Simulation summary

| Crystal | Space group | Case | Theory | Volume [Å^3/atom] |
|---|---|---|---|---|
| ScSeTe | P1̄, triclinic | - | DFT (LDA) | 25 |
| Br₅Lu₂ | P2₁/m, monoclinic | +3% uniaxial strain along [010] | HSE06+D3(BJ) | 27 |
| yttrium titanium tantalate | P3̄1c, trigonal | - | DFT-PBEsol | 12 |
| ordered InP₀.₂₅Sb₀.₇₅ | R3m, rhombohedral | -0.75% uniaxial strain along [0001] | DFT-PBEsol | 32 |